| Crystal | Space group | Method | Mean atomic volume [A^3/atom] |
|---|---|---|---|
| monoclinic ZrSi3O8 | C2 | MACE-MPA-0 (machine-learned potential) | 18.2 |